Computed values

Within DFT (PBEsol), Al-doped m-ZrO2 (P21/c), 6.25 cat% Al, with 1.56% compensating O vacancies (epitaxial constraint: polar phase (001), biaxial strain -1%, orientation of lowest energy for this phase, 1 SQS, Zr30Al2O63) (remark: not checked against measurements) is found to have a shortest pseudocubic lattice parameter of 4.983 Å, a middle pseudocubic lattice parameter of 5.188 Å and a longest pseudocubic lattice parameter of 5.323 Å.

dual cation-doped m-ZrO2 (P21/c) with Al on 3.12% and Y on 3.12% of cation sites and charge-compensating vacancies on 1.56% of O sites (relaxed lattice parameters and positions (zero stress), one Zr30AlYO63 SQS, no configurational averaging) was studied in HSE06 hybrid DFT (remark: not checked against measurements), where its tr(ε∞)/3 equals 4.44.